Simulation summary

rhombohedral BiTlAg2Cl6 (#146), +3% biaxial strain in the (0001) plane, other dimensions held; DD-PBE0; calculated smallest direct gap: 5.035 eV